Computed values

compound  symmetry  system  method  remark  magnetic moment [μB/atom]  experiment
Mg2MnIBr5  Cm  spins alternating (001) planes  MS0  -  0.00  -
CoRh2Pd2  I4/mmm  -  DFT (PBEsol)  -  0.48  -
MnRh2S4  Fd-3m  -  DFT (PBEsol)  -  0.00  -
V2TiWS8  Pmm2  -  DFT-LDA  -  0.09  -
BeMnTe2  I-42d  -  HLE17  -  0.00  -
V5Ru4Pt  P4/mmm  lattice fixed to that of V5Ru4Co  DFT (PBEsol)  -  0.17  -
Ba2VInAl2S8  P-42m  lattice fixed to that of Sr2VInAl2S8  DFT (PBEsol)  -  0.14  -
Ba2CuSi2O7  P-421m  at 6 GPa  DFT (PBEsol)  -  0.08  -
Y6OsO12  R-3  -  DFT-LDA  -  0.11  -
V2Fe3Pt3  Pmmm  -  DFT (PBEsol)  doubtful  0.46  -
Sc3FeO6  Cmc2_1  magnetic ordering: ferromagnetic  Hartree-Fock  -  0.50  -
zircon GdVO4  -  (100) biaxial strain, ε_∥ = +1.5%, ε_⊥ = 0  hybrid DFT (HSE06)  -  1.17  -
Ba2PrRuO6  P4/mmm  +4.5% uniaxial strain along [100]  hybrid DFT (HSE06)  doubtful  0.30  -
VSe2  P-3m1  AFM, alternating (10-11) planes  MS-PBEl  doubtful  0.00  -
Mn4N  Pm-3m  (110) biaxial strain, ε = +1.5%  DFT-LDA  -  0.32  unstrained Mn4N (Pm-3m): saturation moment per atom = 0.2 μB
Ir2Co7Ni  P3m1  -  DFT (r2SCAN)  -  1.44  -
MnFe15  Pm-3m  -  vdW-DF2  -  2.08  -
RbNaNiO2  C2/m  -  PBE+U  -  0.00  -
Zr3Cr2C2N3  I4mm  -  MS1  -  0.56  -
Cr4Zn2CP  P-3m1  -  DFT (r2SCAN)  doubtful: it relaxed to a cell whose proportions differ from the given one's by over 8%  1.01  -
MnS6F2  C2/m  spins alternating (001) planes  BEEF-vdW  -  0.00  -
HfMnCrO6  P312  -  hybrid DFT (HSE06)  -  0.56  -
BaBe2NiB2O6F2  P-3  -  DFT (r2SCAN)  -  0.14  -
Mg2NiGaO6  R3  +1% biaxial strain in the (0001) plane  vdW-DF2  -  0.10  -